Calculated properties

With DFT-PBEsol, we obtain for an oxygen atom occupying a fluorine lattice site (site 1 of 2) in a sheet of PdTaF₆ (1 of 24 replaced) a substitution energy of 0.82 eV.

With DFT-HSE06, we obtain for ScNbO4 (C2/c) a shortest interatomic distance of 1.849 Å.